Calculated properties

| Crystal | System | Theory | Remark | Highest-frequency harmonic mode of the adsorbate [1/cm] |
|---|---|---|---|---|
| hydroxylated rutile SnO₂(110) with 4.7 terminal OH and 4.7 bridging OH per nm², with NH₂ adsorbed | molecularly adsorbed at 0.78 per nm² | r2SCAN+rVV10 | at best metastable, as a reacted form is lower in r2SCAN+rVV10 | 3499 |